DFT results

[optB88-vdW//rev-vdW-DF2] the reaction TiCl4* + SiI3* → TiCl3* + SiClI3* on Si-terminated TiSi(210) (axes b < c < a) (remark: this method puts whole depositions too far uphill; an adsorbate has partly split): energy change of the surface reaction, each species adsorbed on its own = 0.51 eV
[rev-vdW-DF2] Mo(NH₂)(CO)₅* → Mo(CO)₅* + NH₂* on the Mo/N-terminated β-Mo₂N(001) surface (remark: this method puts whole depositions too far uphill): energy change of the surface reaction, each species adsorbed on its own = -1.36 eV
[RPBE//rev-vdW-DF2] the reaction Rh(CH2CHCH)* → Rh* + CH2CHCH* on Rh(111) (remark: this method puts whole depositions too far uphill): energy change of the surface reaction, each species adsorbed on its own = 0.43 eV
[rev-vdW-DF2] SiH₂N(CH₃)₂(ads) → N(CH₃)₂(ads) + SiH₂(ads) on Mo(321) (remark: not checked against measurements): energy change of the surface reaction, each species adsorbed on its own = -0.76 eV
[RPBE//rev-vdW-DF2] dissociation of adsorbed Cu(CH₃CH(CH₂)NC(CH₃)NCH(CH₃)CH₃) into adsorbed Cu and adsorbed CH₃CH(CH₂)NC(CH₃)NCH(CH₃)CH₃ on Al-terminated θ-CuAl₂(001) (remark: this method puts whole depositions too far uphill; the surface itself rearranges): energy change of the surface reaction, each species adsorbed on its own = 0.01 eV
[r2SCAN+rVV10//rev-vdW-DF2] SiCl₃I* → SiCl₂I* + Cl* on the Si-terminated TaSi₂(101̄2) surface (remark: not checked against measurements): energy change of the surface reaction, each species adsorbed on its own = -1.31 eV
[optB88-vdW//rev-vdW-DF2] the reaction CH2OH* → CH2* + OH* on Si-terminated NiSi2(111) (remark: not checked against measurements): energy change of the surface reaction, each species adsorbed on its own = -0.91 eV
[RPBE//rev-vdW-DF2] loss of one H atom from adsorbed CH₂C(CH)O to the Ru(0001) surface, leaving CH₂C(C)O* and H* (remark: not checked against measurements): energy change of the surface reaction, each species adsorbed on its own = -0.22 eV
[ωB97M-V//r2SCAN+rVV10 with a CCSD(T) cluster correction] β-Si3N4(0001) with 6.0 NH2 and 6.0 NH per nm², reaction N-SiH2Cl* + N2H4 → N-SiH2(NHNH2)* + HCl (co-reactant's ligand exchange; following N-H* + SiH2Cl2 → N-SiH2Cl* + HCl; the grafted Si is bonded to one NH of the surface), 1.50 nm² cell (remark: not checked against measurements; other bonds change too): energy of reaction between isolated reactants and isolated products = 0.43 eV, reaction energy ΔE, separated reactants → adsorbed products (before desorption) = -0.45 eV, desorption energy of the gaseous product = 0.88 eV
[rev-vdW-DF2//r2SCAN+rVV10] amorphous HfO2 with 6.7 OH per nm², reaction [C4H9S]* + MoCl5 → Cl* + [C4H9S]MoCl4 at a full inhibitor layer of butanethiol (bound by BuSH + OH* → C4H9S* + H2O; 3.3 per nm²), 1.19 nm² cell (remark: not checked against measurements; one patch of a glass that a learned potential made; the separated products may be too high): ΔE, separated reactants → separated products = -0.71 eV
[r2SCAN+rVV10] Cu native-oxide surrogate, Cu₂O(100) with 5.6 bridging OH per square nanometer, reaction O-H* + HfCp(NMe2)3 → O-Hf(C5H5)(NMe2)2* + HNMe2 (HfCp(NMe2)3 = (cyclopentadienyl)tris(dimethylamido)hafnium), 1.43 nm² cell (remark: not checked against measurements): reaction energy before product desorption, relative to the separated reactants = -1.89 eV, ΔE, separated reactants → separated products = -1.66 eV, desorption energy of the gaseous by-product = 0.23 eV
[RPBE//rev-vdW-DF2] decomposition of chemisorbed or physisorbed Hf(NH)Br₂ to surface-bound Hf(NH)Br and Br on Hf/N-terminated HfN(100) (remark: this method puts whole depositions too far uphill; the program warned about an electronic state): energy change of the surface reaction, each species adsorbed on its own = -0.21 eV
[rev-vdW-DF2] loss of one H atom from adsorbed CHCC to the Ni(111) surface, leaving CCC* and H* (remark: not checked against measurements): energy change of the surface reaction, each species adsorbed on its own = 0.37 eV
[rev-vdW-DF2//r2SCAN+rVV10] fluorinated α-Al2O3(0001), with 15.3 bridging F per nm², etch step *AlF3 + HCl(g) → *AlF3-Cl + H (on 1 O) (HCl splitting its H-Cl bond), 1.37 nm² cell (remark: not checked against measurements; a surface atom is also pulled from its site; the reacting atom has left the lattice): product energy with respect to the separated reactants = 0.46 eV
[r2SCAN+rVV10] SiO₂(101) (α-cristobalite, 4.9 single SiOH/nm²), reaction OH* + BuSH → SBu* + H2O (BuSH = butanethiol), 1.63 nm² cell (remark: not checked against measurements): ΔE, separated reactants → separated products = 0.31 eV
[rev-vdW-DF2//r2SCAN+rVV10] clean Cu(111), reaction Hf(NMe2)4 → Hf(NMe2)3* + NMe2* (Hf(NMe2)4 = tetrakis(dimethylamido)hafnium) at a full inhibitor layer of iodoethane (bound by EtI → C2H5* + I*; 2.7 per nm²), 1.48 nm² cell (remark: not checked against measurements; the inhibitors move aside, over an unknown barrier): reaction energy before product desorption, relative to the separated reactants = 0.29 eV
[rev-vdW-DF2] cyclo[CH(SiI₃)CHCHCHCH](ad) → C5H5(ad) + SiI₃(ad) on MoSi₂(112) (tetragonal, Si-terminated, C5H5 = cyclopentadienyl) (remark: not checked against measurements; the surface itself rearranges): energy change of the surface reaction, each species adsorbed on its own = -0.28 eV
[r2SCAN+rVV10//rev-vdW-DF2] reaction Ta(CH₃)Br₄* + H* → TaBr₄* + CH₄* on Al-terminated Al₃Ta(110) (remark: this method puts whole depositions too far uphill): energy change of the surface reaction, each species adsorbed on its own = -1.32 eV
[RPBE//rev-vdW-DF2] decomposition of chemisorbed or physisorbed Ti(NH₂)Br₂ to surface-bound Ti(NH)Br₂ and H on N/Ti-terminated TiN(100) (remark: this method puts whole depositions too far uphill): energy change of the surface reaction, each species adsorbed on its own = 0.32 eV
[r2SCAN+rVV10] clean W(110), reaction AlMe3 → AlMe2* + Me* (AlMe3 = trimethylaluminium) at a full inhibitor layer of bis(dimethylamino)dimethylsilane (bound by SiMe2(NMe2)2 → SiC4H12N* + C2H6N*; 1.3 per nm²), less one molecule per cell,, 1.48 nm² cell (remark: not checked against measurements): reaction energy before product desorption, relative to the separated reactants = -2.48 eV
[optB88-vdW//rev-vdW-DF2] surface decomposition of CH₃CHC* to CH₂CHC* + H* on the Si termination of TiSi₂(111) in the C54 phase (remark: not checked against measurements): energy change of the surface reaction, each species adsorbed on its own = 0.33 eV
[r2SCAN+rVV10//rev-vdW-DF2] reaction Ir(EtCp)(chd)* + O* → Ir(cyclo[C(CHCH3)CHCHCHCH])(chd)* + OH* on Ir(211), chd: 1,3-cyclohexadiene (remark: this method puts whole depositions too far uphill): energy change of the surface reaction, each species adsorbed on its own = -0.98 eV
[r2SCAN+rVV10//rev-vdW-DF2] Al–Cl bond cleavage (Al(N(CH₃)₂)3Cl* → Al(N(CH₃)₂)3* + Cl*) on the Al/Sc termination of Al₃Sc(111) (remark: this method puts whole depositions too far uphill): energy change of the surface reaction, each species adsorbed on its own = 0.02 eV
[r2SCAN+rVV10//rev-vdW-DF2] elementary step CH₃NCH* → CH₃N* + CH* on CoAl(110) with mixed Al/Co termination (remark: not checked against measurements; the slab's lower magnetic state isn't used): energy change of the surface reaction, each species adsorbed on its own = -0.20 eV
[ωB97M-V//r2SCAN+rVV10] (101̄0)-oriented AlN with a clean surface, etch step *NH2 + *NH → *N + NH3(g) (NH3 forming from NH2 and a neighbouring NH; once the site has reacted with 3 HCl), 0.93 nm² cell (remark: not checked against measurements; the initial surface may have a lower form): E_rxn to the isolated products = 4.48 eV, ΔEr for forming the adsorbed products, before they desorb = 2.84 eV
[optB88-vdW//rev-vdW-DF2] SiH₂F* → SiH₂* + F* on the Si-terminated Mo₃Si(110) surface (remark: not checked against measurements): energy change of the surface reaction, each species adsorbed on its own = 0.06 eV
[rev-vdW-DF2//r2SCAN+rVV10] clean Ta(110), reaction HfCl4 → HfCl2* + Cl* + Cl* (in which further bonds part too), 1.23 nm² cell (remark: not checked against measurements; other bonds change too): adsorbed-product state energy with respect to the isolated reactants (with annealing of the surface) = -3.05 eV
[r2SCAN+rVV10//rev-vdW-DF2] the reaction TiBr2* → TiBr* + Br* on Al-terminated γ-TiAl(110) (remark: this method puts whole depositions too far uphill; the energy of spin polarization is rev-vdW-DF2's; the slab's lower magnetic state isn't used): energy change of the surface reaction, each species adsorbed on its own = 0.85 eV
[rev-vdW-DF2] dissociation of adsorbed CH₃C(N)NC(CH₂)CH₂ into adsorbed CH₂C(CH₂)NC(CH₂)N and an adsorbed H atom on Ni-terminated δ-Ni₂Si(100) (axes b < a < c) (remark: not checked against measurements): energy change of the surface reaction, each species adsorbed on its own = 0.80 eV
[PBE0-D3(BJ) on r2SCAN+rVV10 geometries] amorphous SiO₂ with one OH group per six Si atoms (Si₃₆O₇₅H₆ model), reaction Si-OH + HCl → Si-Cl + H2O of one molecule with one Si-OH bond, at one 1.62 Å bond picked for a low transition state, with the attacked Si bonded to 4 O, and the leaving O to 1 H and 1 Si at an angle of 118° to the bond (remark: the same calculation in r2SCAN+rVV10 missed its lab check on reaction energies; the glass is a bond-switching model): ΔE_rxn (vs. free molecule + empty glass, by-product removed to the gas phase, negative = favourable) = 0.07 eV
[r2SCAN+rVV10//rev-vdW-DF2] reaction Ta((CH3)3CNH)(NH2)* → Ta((CH3)3CN)(NH2)* + H* on N-terminated ε-TaN(10-11) (remark: this method puts whole depositions too far uphill): energy change of the surface reaction, each species adsorbed on its own = -1.21 eV
[optB88-vdW//rev-vdW-DF2] SiHI₂* -> SiI₂* + H* on IrSi(011) with Si termination, in the b < a < c setting (remark: not checked against measurements): energy change of the surface reaction, each species adsorbed on its own = -0.30 eV